First-principles data

At the r²SCAN+U level, Cs4FeO3 in P-1 shows a crystal density of 4.93 g/cm3 and an E_compound − E_competing phases of -10 meV per atom.
According to r²SCAN, Fe₃Mn₁₃ in Amm2 has a crystal density of 6.79 g/cm3, an E_compound − E_competing phases of 45 meV per atom, an energy of cohesion of 3.45 eV per atom and a density of states at the Fermi energy of 0.65 per eV per atom.
At the r²SCAN level, ZnBeSi2N4 in Pc shows a volume per atom of 9.3 Å³ per atom.
At the Boltzmann equation in r²SCAN+rVV10 level, Cd3BeS4 in I-42m shows a proportion of κ_L due to wave-like phonon tunnelling at 300 K (Boltzmann equation, r2SCAN) of 1.46 %, a max-to-min anisotropy ratio of the phonon thermal conductivity at 300 K from r²SCAN BTE calculations of 1.13, a r2SCAN BTE phonon thermal conductivity κ_ph in the direction of poorest heat conduction at 300 K of 5.60 W m-1 K-1, a mean phonon Γ/ω at 300 K (r2SCAN BTE) of 1.30 % and a Tr(κ_L)/3 at 300 K from DFT (r2SCAN) and the Boltzmann transport equation of 6.09 W m-1 K-1.
At the perturbation theory (r²SCAN) level, alpha-W₂HfO₈ shows an optical dielectric constant (AMSET input) of 3.3.
At the r²SCAN level, Ir₂CsP₂ in I4/mmm shows a crystal density of 8.56 g/cm3, an energy of cohesion of 5.10 eV per atom and a density of states at the Fermi energy of 0.218 per eV per atom.
At the r²SCANh level, TaTl₃O₄ in P6₃/m shows a magnetization M of 0.00 μ_B/atom.
At the r²SCAN level, Al₅FeMn₄ in C2/m shows a volume per atom of 13.7 Å³ per atom.